Simulation summary

(101) surface of α-cristobalite SiO2 with 4.9 Si–H bonds per nm², reaction Si-H* + Hf(MeCp)2Me(OMe) → Si-Hf(MeCp)2(OMe)* + CH4 (Hf(MeCp)2Me(OMe) = methoxo(methyl)bis(methylcyclopentadienyl)hafnium), 1.63 nm² cell
functional: r2SCAN+rVV10
length of the new Hf-Si bond in the product: 2.75 Å

amorphous HfO2 with 6.7 OH per nm², reaction [C6H6N]* + GaCl3 → Cl* + [C6H6N]GaCl2 at a full inhibitor layer of aniline (bound by aniline + OH* → C6H6N* + H2O; 4.2 per nm²), less one molecule per cell,, 1.19 nm² cell
functional: HSE06-D3(BJ)//r2SCAN+rVV10
remark: not checked against measurements; from a constrained structure, not a true saddle; one patch of a glass that a learned potential made
ΔE‡ relative to the separated reactants: -0.58 eV
ETS − EIS, with the adsorbed state as initial state (IS): 0.64 eV